Calculated properties

hybrid DFT (HSE06) run on MgY4Te5 in I4/m, no. 87, neutral boron at an interstitial site, 30-atom simulation cell finished: density of states within about 0.4 eV of the Fermi level = 0.361 states/eV per atom
r²SCAN-L run on Sc2RuZn2 in I4/mmm finished: density of states within about 0.4 eV of the Fermi level = 0.386 states/eV per atom
hybrid DFT (HSE06) run on Ti2MoAlC2 in P63mc, no. 186, neutral aluminum on the titanium site (3-fold site), 48-atom simulation cell finished: density of states within about 0.4 eV of the Fermi level = 0.262 states/eV per atom
rev-vdW-DF2 run on K2HfTaO6 in Fm-3m, neutral K vacancy, 40-atom cell finished: density of states within about 0.4 eV of the Fermi level = 0.524 states/eV per atom